First-principles data

cubic HfMnIrRh (F-43m, #216), neutral antisite hafnium on the rhodium sublattice (Hf_{Rh}), 32 atoms/cell / BEEF-vdW / density of states within about 0.4 eV of the Fermi energy: 0.510 states/eV per atom / spin polarization around the Fermi energy: -5.41 % / M_tot per cell: 34.43 μ_B / maximum spin magnetic moment on a single atom: 3.776 μ_B
Ti2PdCu2Zn2 (R-3m), (10-11) surface, 10.8 Å film / GGA-PBEsol / γ_surf: 2.28 J m⁻²
orthorhombic Ta3Nb4N7 (Amm2, #38), oxygen on the nitrogen site (O_{N}) (site 1 of 7), with 7.14% oxygen / r²SCAN / density of states within about 0.4 eV of the Fermi energy: 0.127 states/eV per atom
Na3InCl6 (R3), Pb substituting for Na (site 3 of 3), 1 in 9 / PBEsol+D3(BJ) / M_tot per cell: 1 μ_B / maximum spin magnetic moment on a single atom: 0.433 μ_B
tetragonal VPd(110) slab (P4/mmm, #123), 3.8 Å thick film / GGA-PBEsol / γ_surf: 2.43 J m⁻²
A15 Cr3Rh, hafnium on the rhodium site (Hf_{Rh}), with 25% hafnium / r²SCAN / density of states within about 0.4 eV of the Fermi energy: 1.147 states/eV per atom
hexagonal Ti2Mn3Si (P63/mmc, #194), neutral missing manganese atom (V_{Mn}), 36 atoms/cell / r²SCAN / density of states within about 0.4 eV of the Fermi energy: 0.962 states/eV per atom
SbVS4 (C2/m), sheet, 2 layers / rVV10 (remark: doubtful: the cells may differ in a second way, such as a distortion that only some of them made, so their differences needn't come from the stated change) / cleavage energy Ecl: 0.34 J m⁻²
Zn12In (C2/m), neutral In-on-Zn antisite (site 3 of 3), 26-atom cell / r²SCAN+SOC / density of states within about 0.4 eV of the Fermi energy: 0.291 states/eV per atom
tetragonal Ca6Sc2Cu5Au3 (I4mm, #107) / r²SCAN / cell volume per atom: 21.4 Å^3/atom
rhombohedral K3Na3AsP2H3 (R3, #146) / r²SCAN / speed of sound (shear waves, polycrystal): 2.189 km/s / ΘD (elastic): 254.0 K
TiCoAl4 (Amm2), neutral Al-on-Co antisite, 36-atom cell / GGA-PBEsol / density of states within about 0.4 eV of the Fermi energy: 0.532 states/eV per atom
tetragonal V5W11 (P4/mmm, #123), neutral missing vanadium atom (Va_{V}) (site 1 of 3), V-rich limit, 32-atom supercell / r²SCAN+SOC / energy of formation: 4.42 eV
CaY2Te3 (P-3m1), neutral Te-on-Ca antisite, 24-atom cell, from the pure elements / MS0 (remark: doubtful: it includes the strain energy of another functional's geometry) / energy of formation: 2.29 eV
orthorhombic MgCo2AsP (Fmm2, #42) / MACE-MPA-0 (machine-learned potential) / ΘD (elastic): 290.5 K
rhombohedral KIrS2(11-20) slab (R-3m, #166), 3.7 Å thick film / optB86b-vdW / calculated electronic band gap: 0.00 eV